Within r²SCAN + spin-orbit coupling, hexagonal Nb2CoNi3 [P63/mmc] is found to have an orbital moments (spins along c, Nb) of 0.005 μB, an orbital moments (spins along c, Ni) of 0.016 μB and an orbital moments (spins along a, Nb) of 0.007 μB.